Simulation summary

| Crystal | Space group | Case | Method | m_h* (harmonic average over directions) [mₑ] | Strain energy per atom [meV/atom] | Uniaxial stress (tension positive) [GPa] |
|---|---|---|---|---|---|---|
| tetragonal calcium titanate | I4/mcm | -2.25% axial strain along [001] at fixed cross-section | SCAN | 1.905 | 8.683 | -10.32 |